HSE06 + SOC run on ordered Mg0.25Hg0.25Cd0.5S [I-42m], p-type transport finished: Seebeck coefficient at 300 K and a carrier concentration of 1e+18 cm⁻³ = 591 uV/K, Seebeck coefficient at 300 K and a carrier concentration of 1e+19 cm⁻³ = 395 uV/K, Seebeck coefficient at 300 K and a carrier concentration of 1e+20 cm⁻³ = 215 uV/K, Seebeck coefficient at 300 K and a carrier concentration of 1e+21 cm⁻³ = 76 uV/K
r²SCAN run on BiCu2O4 [I41/a] finished: average Bi vibrational frequency ωav = 92 cm⁻¹, average Cu vibrational frequency ωav = 245 cm⁻¹, average O vibrational frequency ωav = 400 cm⁻¹